Computed values

HSE06 ΔSCF on r2SCAN+rVV10 geometries gives a C atom (bonded to 3 H and Ga; one of 2 alike) of intact adsorbed GaMe3 on clean (001) face of HfO$_{2}$ in the monoclinic phase (θ = 0.95 nm⁻²) (remark: its lab check passed, but had no case like this; the surface is metastable, as it has a lower form) a C 1s core-level binding energy (CLBE, from the surface's pre-adsorption vacuum level, aligned to one measured peak) of 289.09 eV.